Computed values

Compound, Space group, Method, Density of states at the Fermi level [per eV per atom]
niobium phosphide (Nb₂P₅), Pnma, r2SCAN, 0.44
intermetallic Ba₂Pt₂Al, R-3m, r²SCAN+rVV10, 0.55
intermetallic CaGa₃, P6₃/mmc, r2SCAN, 0.51
cobalt nickel gallium carbide (Co₂Ni₄Ga₂C), P4/mmm, r2SCAN, 0.23
magnesium iridium silicide (Mg₃IrSi₃), C2/m, r2SCAN, 0.27
Ca2Au3Zn4Sn, P-4m2, r2SCAN, 0.41
scandium nitride (Sc₃N₂), R-3m, r2SCAN, 0.51
yttrium palladium germanide (Y₄Pd₃Ge), Pmm2, r2SCAN, 0.68
intermetallic Y₂Pd₃, Immm, r2SCAN, 0.53
K3PbPu3Se8, R-3m, r²SCAN+rVV10, 0.59
intermetallic La₄Ni₃Pb₄, R3, r2SCAN, 0.70
Y₃Mg₂RhPt₂Zn, Amm2, r2SCAN, 0.53
Ag₆SF₅, C2/m, r2SCAN, 0.55
thallium bismuth tungsten oxide (Tl₂BiW₃O₁₂), R-3m, r2SCAN, 0.16
Zr₄SiTe₅, C2/m, r²SCAN+rVV10, 0.42
rock-salt LuS, -, r2SCAN, 0.41
intermetallic Ca₂AuZn₇, P-4m2, r2SCAN, 0.45
Ni3GeP, Cm, r2SCAN, 0.49
iron germanide (FeGe₂), Fm-3m, r2SCAN, 0.53
intermetallic Ir₂HfAl, P4/mmm, r2SCAN, 0.24
intermetallic V₅MoRu₂, I4/mmm, r2SCAN, 0.68
calcium indium arsenide (CaIn₂As), Amm2, r²SCAN+rVV10, 0.35
intermetallic TiZn₄, Imma, r2SCAN, 0.53
Sc6InAs2Se3, C2/m, r2SCAN, 0.34